CdSb-type zinc monoantimonide by HSEsol → elastic stiffness coefficient c33 106 GPa, elastic stiffness coefficient c44 23.5 GPa, elastic stiffness coefficient c66 39.7 GPa